Computed values

Q: What does r2SCAN+rVV10 with HSE06 band edges give for P6_3/mmc Re(0001)/P4_2/mnm RuIn3(101) (remark: this method failed a lab check: a barrier's change between two metals on one substrate)?
A: The electron Schottky barrier is 0.274 eV and the hole Schottky barrier is 0.286 eV.

Q: What does r2SCAN+rVV10 give for I4/mmm WSi2(001) deposited on Fm-3m CoSi2(111)?
A: The ideal work of separation (W_sep) is 3.36 J/m2, the shortest film–substrate distance is 2.30 angstrom and the work function difference (WSi2 minus CoSi2) is -0.600 eV.

Task: estimate the r2SCAN+rVV10 result for P-3m1 MgBe2N2(0001) deposited on Fd-3m Si(111).
Answer: shortest film–substrate distance 1.81 angstrom

Task: estimate the r2SCAN+rVV10 with HSE06 band edges result for Fd-3m La2Hf2O7(110) grown on Fm-3m CdF2(110).
Answer: barrier height for holes going from La2Hf2O7 to CdF2 2.58 eV and barrier height for electrons going from CdF2 to La2Hf2O7 3.26 eV

Task: estimate the r2SCAN+rVV10 result for F-43m CdTe(110) deposited on I-42d CuAlSe2(110).
Answer: ideal work of separation (W_sep) 0.315 J/m2, shortest film–substrate distance 2.69 angstrom and interface dipole potential -0.575 eV

Q: What does r2SCAN+rVV10 with HSE06 band edges give for P2_1/m HfTe3(001)/Fm-3m Mg2Sn(111) (remark: this method failed a lab check: a barrier's change between two metals on one substrate)?
A: The electron Schottky barrier is 0.394 eV and the hole Schottky barrier is -0.353 eV.

Q: What does r2SCAN+rVV10 give for R3m MoS2(0001) deposited on P2_13 ZrOS(110)?
A: The ideal work of separation (W_sep) is 0.286 J/m2, the shortest film–substrate distance is 3.06 angstrom and the interface dipole potential is -0.126 eV.

Task: estimate the r2SCAN+rVV10 with HSE06 band edges result for an Os(0001) contact to monolayer HfS2 (remark: this method failed a lab check: a barrier's change between two contacts, against spectra).
Answer: electron Schottky barrier 0.423 eV and hole Schottky barrier 1.63 eV

Q: What does HSE06 + spin-orbit coupling give for the AlP0.75Sb0.25/In0.3125Ga0.6875P heterojunction, strained to GaAs (001)?
A: The barrier height for electrons going from AlP0.75Sb0.25 to In0.3125Ga0.6875P is 0.371 eV, the barrier height for holes going from AlP0.75Sb0.25 to In0.3125Ga0.6875P is 0.0852 eV, the calculated band gap of AlP0.75Sb0.25 is 1.50 eV and the calculated band gap of In0.3125Ga0.6875P is 1.96 eV.

Q: What does r2SCAN+rVV10 give for I-42d CuGaS2(110) deposited on P2_1/m PbTi3O7(100)?
A: The ideal work of separation (W_sep) is 0.867 J/m2, the shortest film–substrate distance is 1.83 angstrom and the interface dipole potential is 1.22 eV.

Task: estimate the HSE06 + spin-orbit coupling result for Zn0.3125Cd0.6875Se/Hg0.5625Cd0.4375S0.4375Se0.5625 on InP(001).
Answer: barrier height for electrons going from Zn0.3125Cd0.6875Se to Hg0.5625Cd0.4375S0.4375Se0.5625 -0.791 eV, barrier height for holes going from Zn0.3125Cd0.6875Se to Hg0.5625Cd0.4375S0.4375Se0.5625 -0.149 eV, calculated band gap of Zn0.3125Cd0.6875Se 1.56 eV and calculated band gap of Hg0.5625Cd0.4375S0.4375Se0.5625 0.616 eV

Q: What does HSE06 with r2SCAN's spin-orbit shift give for a vertical HfSeS/ZrSe2 heterostructure of monolayers?
A: The calculated band gap of ZrSe2 is 1.08 eV and the calculated band gap of HfSeS is 1.41 eV.

Q: What does r2SCAN+rVV10 give for P3_121 AlAsO4(0001) deposited on P-3m1 Er2O2Se(0001)?
A: The ideal work of separation (W_sep) is 1.27 J/m2, the shortest film–substrate distance is 1.73 angstrom and the interface dipole potential is 0.540 eV.

Q: What does r2SCAN+rVV10 give for Pnma CaTiO3(010) deposited on Cmce Bi2TeO6(010)?
A: The ideal work of separation (W_sep) is 1.82 J/m2, the shortest film–substrate distance is 2.31 angstrom and the interface dipole potential is -3.02 eV.

Task: estimate the r2SCAN+rVV10 result for Pa-3 RuS2(100) deposited on Cmcm Sr3Sn2O7(100).
Answer: ideal work of separation (W_sep) 0.983 J/m2, shortest film–substrate distance 2.56 angstrom and interface dipole potential 2.09 eV

Q: What does r2SCAN+rVV10 give for P2_13 RuGe(100) deposited on C2/m HgCdO2(11-1)?
A: The ideal work of separation (W_sep) is 1.36 J/m2, the shortest film–substrate distance is 1.83 angstrom and the interface dipole potential is 0.157 eV.

Q: What does r2SCAN+rVV10 give for Pm-3m SrMg(110) deposited on P2/c ZnWO4(110)?
A: The shortest film–substrate distance is 1.98 angstrom and the interface dipole potential is -2.17 eV.

Q: What does r2SCAN+rVV10 with HSE06 band edges give for Fm-3m K2PtCl6(111) grown on P6_3/mmc MoSe2(0001)?
A: The barrier height for holes going from K2PtCl6 to MoSe2 is -2.12 eV and the barrier height for electrons going from MoSe2 to K2PtCl6 is -0.595 eV.

Task: estimate the r2SCAN+rVV10 with HSE06 band edges result for R-3m RbLaO2(0001) grown on P-6m2 GaSe(0001).
Answer: barrier height for holes going from RbLaO2 to GaSe 0.869 eV and barrier height for electrons going from GaSe to RbLaO2 3.83 eV

Q: What does r2SCAN+rVV10 give for Imm2 Cu2GeTe3(010) deposited on F-43m GaAs(100)?
A: The shortest film–substrate distance is 2.35 angstrom.

Task: estimate the r2SCAN+rVV10 result for I4/mmm Ca4As2O(101) deposited on R-3c Al2O3(0001).
Answer: ideal work of separation (W_sep) 2.12 J/m2, shortest film–substrate distance 2.32 angstrom and interface dipole potential -0.524 eV

Q: What does r2SCAN+rVV10 with HSE06 band edges give for a vertical LaOI/Cu2WS4 heterostructure of monolayers (remark: this method failed a lab check: barrier for holes)?
A: The barrier height for holes going from Cu2WS4 to LaOI is 0.630 eV.

Q: What does r2SCAN+rVV10 give for P6_3/mmc LaSeF(0001) deposited on P6_3/mmc WSe2(0001)?
A: The ideal work of separation (W_sep) is 0.235 J/m2, the shortest film–substrate distance is 2.95 angstrom and the interface dipole potential is 0.125 eV.

Q: What does r2SCAN+rVV10 give for Fm-3m ThO2(110) deposited on P6_3/m Si3N4(10-10), lattice match 2?
A: The ideal work of separation (W_sep) is 2.60 J/m2, the shortest film–substrate distance is 1.68 angstrom and the interface dipole potential is -3.93 eV.

Q: What does r2SCAN+rVV10 with HSE06 band edges give for Pnma TiSi(001)/F-43m InAs(110) (remark: this method failed a lab check: a barrier's change between two metals on one substrate)?
A: The electron Schottky barrier is -0.382 eV and the hole Schottky barrier is 0.672 eV.

Q: What does r2SCAN+rVV10 give for Fm-3m NiSi2(110) deposited on R3c LiNbO3(11-20) (remark: this method failed a lab check: work of separation)?
A: The ideal work of separation (W_sep) is 1.21 J/m2.

Q: What does r2SCAN+rVV10 give for I4/mmm Pt2Si(112) on I-42m Cu2HgGeS4(001)?
A: The shortest film–substrate distance is 2.55 angstrom and the interface dipole potential is 0.687 eV.

Q: What does r2SCAN+rVV10 with HSE06 band edges give for TiN(001) on SrO(001) (rock salt structure)?
A: The electron Schottky barrier is 1.37 eV.

Q: What does r2SCAN+rVV10 with HSE06 band edges give for I4/mcm AgAuF4(100) grown on I-42m Cu2CdSnS4(001)?
A: The barrier height for holes going from AgAuF4 to Cu2CdSnS4 is -1.28 eV and the barrier height for electrons going from Cu2CdSnS4 to AgAuF4 is -0.0509 eV.

Task: estimate the r2SCAN+rVV10 result for Fm-3m Co2FeAl(110) deposited on P-42m AgIn5Se8(001) (remark: this method failed a lab check: work of separation).
Answer: ideal work of separation (W_sep) 1.56 J/m2

Q: What does r2SCAN+rVV10 give for Im-3m W(110) deposited on Pm-3m PrHg(110)?
A: The ideal work of separation (W_sep) is 2.98 J/m2, the shortest film–substrate distance is 2.86 angstrom and the work function difference (W minus PrHg) is 1.64 eV.

Q: What does r2SCAN+rVV10 with HSE06 band edges give for Fm-3m Ag(111)/R-3m RbSmO2(10-14), lattice match 2 (remark: this method failed a lab check: a barrier's change between two metals on one substrate; 4f levels left out)?
A: The electron Schottky barrier is 2.38 eV and the hole Schottky barrier is 2.51 eV.